According to r²SCAN+rVV10, VOSe in P3m1 has a calculated VBM–CBM gap of 0.00 eV.
At the r²SCAN with HSE06 band edges level, an oxygen self-interstitial (O<sub>i</sub>) in Y(SeO<sub>3</sub>)F in #11 shows an E(0/1-) - E<sub>VBM</sub> of 3.00 eV, an E<sub>CBM</sub> - E(0/1-) of 2.50 eV, an E(1-/2-) - E<sub>VBM</sub> of 3.18 eV and an E<sub>CBM</sub> - E(1-/2-) of 2.32 eV.
According to r²SCAN+rVV10, the (001) surface of C<sub>4</sub>H<sub>3</sub>KN<sub>2</sub>O<sub>4</sub> in #15 (H termination above CO) has a γ<sub>surf</sub> of 0.16 J m-2.
At the HSE06 level, holmium at the zinc position (Ho<sub>Zn</sub>) in hexagonal ZnTe in #186 (remark: 4f levels left out) shows an E(1+/1-) - E<sub>VBM</sub> of 1.98 eV and an E<sub>CBM</sub> - E(1+/1-) of 0.37 eV.
At the r²SCAN with HSE06 band edges level, neodymium at the calcium position (Nd<sub>Ca</sub>) in minrecordite (CaZn(CO<sub>3</sub>)<sub>2</sub>) (in the growth that favours it most) shows a defect formation energy at mid-gap of 0.83 eV.
At the DD-RSH-CAM level, lithium at the calcium position (Li<sub>Ca</sub>) in Ca<sub>4</sub>LaO(BO<sub>3</sub>)<sub>3</sub> in #8 (site 4b at 0.13 0.32 0.34) (remark: further charges may be stable) shows an E(0/1-) - E<sub>VBM</sub> of 2.19 eV and an E<sub>CBM</sub> - E(0/1-) of 5.86 eV.
According to r2SCAN, the (10-10) surface of hcp Cd in P63/mmc (ending in Cd over Cd) has a mean of the two principal surface stresses (tension positive) of 2.4 N/m.
At the r2SCAN level, the (10-11) surface of CsK<sub>2</sub> in #194 (half a layer of K termination above 2 K) shows a γ<sub>surf</sub> of 0.11 J m-2.